Calculated properties

According to HSE06, monoclinic AlAu₈Zn₂ (space group #12) has an atomic volume of 16.7 Å³/atom.
At the HSE06+D3(BJ) level, Ti2Se3Te (space group P-6m2) (+2.4% uniaxial strain along [0001]) shows a computed band gap of 0.00 eV.